Simulation summary

Sc5FeTe6 (P-31m) by PET-OMat-S (machine-learned potential) → volume 25.3 Å³/atom
monoclinic LaYSc2Ge2O10 (C2) by DFT-LDA → volume 12.5 Å³/atom
BaCaAs2 (P-6m2) by DFT (PBEsol) → volume 30.4 Å³/atom
hexagonal Ni3In, +3% (11-20) biaxial strain by HISS (remark: doubtful: the cell isn't fully relaxed) → volume 14.3 Å³/atom
monoclinic In2AlGaSSe3 (Cm) by r²SCAN+D3(BJ) → volume 26.1 Å³/atom
monoclinic MgBiSbF8 (Cm) by DFT-LDA → volume 13.2 Å³/atom
CsLiZrF6 (P312) by DFT (PBEsol) → volume 18.5 Å³/atom
RuCuBi2O6 (R3) by hybrid DFT (HSE06) (remark: not the ground state; doubtful) → volume 13.6 Å³/atom
FeSi-type RuSi, -2% (111) biaxial strain by DFT (r2SCAN) → volume 12.7 Å³/atom
rock-salt BaO (Fm-3m) by DFT (r2SCAN) → volume 21.3 Å³/atom
D019 TiAl3 by PET-OMat-S (machine-learned potential) → volume 15.9 Å³/atom
Hf3Te (Pm-3n) by DFT (r2SCAN) → volume 21.3 Å³/atom